Computed values

DFT-HSE06 gives tetragonal RbInTe2 (I4/mcm, No. 140) a mean atomic volume of 37.8 Å³ per atom.
r2SCAN+rVV10 predicts that monoclinic LiNdO2 (P2_1/c, No. 14) has a ΔH_f of -3.06 eV per atom.
DFT-r2SCAN gives orthorhombic Tl5TiF9 (Pmc2_1, No. 26) a K_0 of 28 GPa.
DFT-r2SCAN predicts that trigonal YScO2S (P3m1, No. 156) has a mean atomic volume of 15.0 Å³ per atom.